{"compound": "Au3Cu2Zr3", "space_group": "P-62m", "method": "r2SCAN meta-GGA", "elastic constant C33 [GPa]": 164.1, "elastic constant C44 [GPa]": 56.34, "polycrystalline Poisson's ratio ν (Hill average)": 0.349, "longitudinal sound velocity v_l (polycrystalline) [km/s]": 4.233, "transverse acoustic velocity v_T in polycrystalline form [km/s]": 2.037, "Debye temperature from elastic constants [K]": 260.2}